Y₅Ag₂Sb (space group I4/mcm)
functional: r²SCAN
volume-normalized absorption cross section of a small nanosphere in water (400–700 nm): 26 μm²/μm³
volume-normalized absorption cross section of a small nanosphere in water (700–1350 nm): 6.6 μm²/μm³

Sc₄Ni₃Ru (space group P4/mmm)
functional: r²SCAN
volume-normalized absorption cross section of a small nanosphere in water (400–700 nm): 18 μm²/μm³
volume-normalized absorption cross section of a small nanosphere in water (700–1350 nm): 7.7 μm²/μm³